formula	system	method	d_min(Ru_ads···C_surf), nonbonded [Å]	largest change in ruthenium-oxygen bond length on adsorption [Å]
RuO4 adsorbed on a free sheet of graphene	coverage 0.77 per nm², intact	r²SCAN+rVV10	3.55	0.013